[r2SCAN] YCu2Si2 (I4/mmm): formation energy = -0.63 eV per atom
[r2SCAN] MnGa2Se4 (I-42m): electron mass (in the ab plane) = 0.20 m_e, electron mass (along c) = 0.26 m_e
[r2SCAN] Fe₅Pt₄Au (P4/mmm, tetragonal): net magnetic moment = 1.74 μB per atom
[r2SCAN] ilmenite-type LiTaO₃ (R3̄, rhombohedral): elastic constant (C15) = -7.0 GPa
[r2SCAN+rVV10] SrLaBi (I4/mmm, tetragonal): mean Bader basin volume (Sr) = 22.8 Å³, mean Bader basin volume (La) = 31.6 Å³, mean Bader basin volume (Bi) = 53.8 Å³
[r2SCAN+U+rVV10] RbMn₂Br₆ (C2/m, monoclinic): formation energy = -1.22 eV per atom
[r2SCAN+rVV10] Cs₃Nb₂OCl₁₀ (I4/mmm, tetragonal): mean Bader charge (Cs) = 0.89 e, mean Bader charge (Nb) = 2.44 e, mean Bader charge (O) = -1.05 e, mean Bader charge (Cl) = -0.65 e
[r2SCAN] V₂Co₃Ga₂ (R3̄m, rhombohedral): states at the Fermi level per eV per atom of its element (V 3d) = 0.48, states at the Fermi level per eV per atom of its element (Co 3d) = 0.32, states at the Fermi level per eV per atom of its element (Ga 4s) = 0.012, states at the Fermi level per eV per atom of its element (Ga 4p) = 0.19